First-principles data

With MACE-MPA-0 (machine-learned potential), we obtain for TaCrN2 in Imm2, no. 44 a lowest optical phonon frequency at Γ (imaginary shown as negative) of 170.7 cm^-1.
With r²SCAN, we obtain for HfGeSi2S8 in P3m1, no. 156 a formation enthalpy of -0.4 eV/atom.
With GGA-PBEsol, we obtain for La4Zr3O12 in R-3 (-1% biaxial strain in the (0001) plane) a volume per atom of 13 Å³/atom.
With MACE-MPA-0 (machine-learned potential), we obtain for K2TaF4Cl2 in P4/mmm, no. 123 a C11 of 62.88 GPa, a C12 of 16.87 GPa, a C13 of 11.13 GPa, a C33 of 48.31 GPa and a C44 of 10.46 GPa.
Calculations on alpha-Ga4GeO8 in C2/m with LDA yield a theoretical smallest valence-to-conduction band gap at the same k-point of 2.248 eV.
Calculations on HgZn5Se6 in Pm (+2% biaxial strain in the (001) plane, other dimensions held) with GGA-PBEsol yield a harmonic average of the effective mass of holes over crystal directions of 0.155 m₀, a strain-induced change in total energy of 7.689 meV/atom and an avg. in-plane stress (+ = tension) of 2.683 GPa.
With optB88-vdW, we obtain for Al3B5N8 in Cm, no. 8 (+2% [100] uniaxial strain, lateral dimensions fixed) a theoretical band gap of 3.5 eV.
With GGA-PBE, we obtain for NaCl-type BaSe ((001) biaxial strain, ε = +1.6%) a volumetric mass density of 4.712 g/cm^3, an average nearest-neighbor distance of 3.318 Å, a minimum first-shell coordination distance d_min of Se of 3.318 Å, a maximum distance from Se to its first-shell neighbors of 3.389 Å and a perpendicular strain ε⊥ along the (001) normal of -0.517 %. Experimentally, unstrained BaSe (B1, Fm-3m) has a density of 5.02 g/cm³.
Calculations on rhombohedral LaAlO3 in R-3c, no. 167 with GGA-PBE yield a VRH shear modulus G of 91.92 GPa, an E_VRH of 235.8 GPa and an E − E(I4/mcm) of -0.59 meV/atom.
With GGA-PBE, we obtain for Lu2GaAlO6 in R3, no. 146 a lowest optical phonon frequency at Γ (imaginary shown as negative) of 120.1 cm^-1 and a one-third of the trace of the high-frequency dielectric tensor of 4.077.
With GW (G0W0 from PBE), we obtain for ordered MoSe1.75Te0.25 in Pm, no. 6 ((001) biaxial strain, ε = +3%) a theoretical band gap of 0.9 eV.
With GFN1-xTB (tight binding), we obtain for ordered Ge0.25Si0.75 in R3m, no. 160 ((0001) biaxial strain, ε = -1%) a volume per atom of 22 Å³/atom.
With SCAN, we obtain for IrSn2 in Fm-3m, no. 225 a density of states N(E) averaged over approximately EF ± 0.2 eV of 0.380 states/eV per atom and an average band velocity magnitude at EF of 8.322 10⁵ m/s.
Calculations on NaLiMn2S4 in Pmm2 with AM05 (remark: not the ground state) yield a total magnetic moment per atom of 1.0 Bohr magnetons per atom.
Calculations on Mg3ZnO4 in P4/mmm (at 2.5 GPa) with MACE-MPA-0+D3(BJ) (machine-learned potential) yield a lowest optical phonon frequency at Γ (imaginary shown as negative) of 139.7 cm^-1.
With GGA-PBEsol, we obtain for LaZn in Pm-3m, no. 221 a density of states N(E) averaged over approximately EF ± 0.2 eV of 1.009 states/eV per atom, an average band velocity magnitude at EF of 4.270 10⁵ m/s, a VRH shear modulus G of 26.86 GPa, an E_VRH of 68.99 GPa, a C11 of 73.63 GPa and a C12 of 43.11 GPa.
Calculations on ordered Ge0.5Si2.5N4 in Pm, no. 6 (+3% [010] uniaxial strain) with PBE0@PBE yield a theoretical band gap of 5.6 eV.
With MACE-MPA-0 (machine-learned potential), we obtain for WSeO6 in Pmma (remark: doubtful: it relaxed to a cell whose proportions differ from the given one's by over 8%) a volume per atom of 14 Å³/atom.
Calculations on VReS2Se2 in P-6m2, no. 187 with GGA-PBEsol (remark: doubtful: it includes the strain energy of another functional's geometry) yield a formation enthalpy of -0.6 eV/atom.
With GGA-PBEsol, we obtain for half-Heusler ScPdSb in F-43m, no. 216 (+2.25% (110) biaxial strain, out-of-plane dimension fixed) a strain-induced change in total energy of 15.44 meV/atom and an avg. in-plane stress (+ = tension) of 5.183 GPa.
With Stillinger-Weber (force field), we obtain for cubic ZnS (+2% [111] uniaxial strain) a lowest optical phonon frequency at Γ (imaginary shown as negative) of 468.6 cm^-1.
Calculations on InGaPAs in R3m, no. 160 ((0001) biaxial strain, ε = +1.5%) with LDA (remark: without LO-TO splitting) yield a maximum zone-center phonon frequency (no LO-TO splitting) of 345 cm^-1.
Calculations on ordered W0.5Mo0.5O3 in P4/mmm, no. 123 with revPBE (remark: doubtful) yield a density of states N(E) averaged over approximately EF ± 0.2 eV of 0.074 states/eV per atom.
Calculations on In2GaAlN4 in Pmm2, no. 25 with PET-MAD-S 1.6 (machine-learned potential) yield a volume per atom of 13 Å³/atom.
With GGA-PBEsol, we obtain for LiInTe2 in P3m1, no. 156 ((0001) biaxial strain, ε = +1.5%) a lattice parameter a of 4.575 Å, a lattice constant c of 7.190 Å, a volumetric mass density of 4.803 g/cm^3, an average nearest-neighbor distance of 2.730 Å, a minimum first-shell coordination distance d_min of Te of 2.666 Å and a maximum distance from Te to its first-shell neighbors of 2.919 Å. When unstrained LiInTe2 (tetragonal, I-42d) is measured, the density is 4.87 g/cm³.
Calculations on In2Al2S3Se in Pm, no. 6 ((010) biaxial strain, ε = +1.5%) with LDA yield a theoretical smallest valence-to-conduction band gap at the same k-point of 1.788 eV.
Calculations on 1T-SnSe2 in P-3m1 (+5.4% shear strain between [1-100] and [0001]) with r²SCAN+D3(BJ) (remark: doubtful) yield an average electron effective mass of 0.33 m₀. When unstrained SnSe2 (trigonal, P-3m1) is measured, the electron mass is 0.4 m_e.
Calculations on Ru2Rh in Cmcm (-3% biaxial strain in the (100) plane, other dimensions held) with r²SCAN yield an average nearest-neighbor distance of 2.581 Å, a minimum first-shell coordination distance d_min of Rh of 2.586 Å and a maximum distance from Rh to its first-shell neighbors of 2.700 Å.
Calculations on Pb2BiTaO6 in Amm2 with GGA-PBEsol yield a theoretical smallest valence-to-conduction band gap at the same k-point of 1.786 eV.
With PBE+D3(BJ), we obtain for Hf3ZrSe3STe4 in Cm, no. 8 (-0.8% [010] uniaxial strain) a maximum distance from S to its first-shell neighbors of 2.549 Å and a ⟨ε⊥⟩ of 0.156 %.
Calculations on CuRh2Se4 in Fd-3m, no. 227 (P = 15 GPa) with PET-OMAD-S (machine-learned potential) yield a volume per atom of 17 Å³/atom.
With optB88-vdW, we obtain for Mg2CdCo3O6 in P3m1, no. 156 a total magnetic moment per atom of 0.8 Bohr magnetons per atom.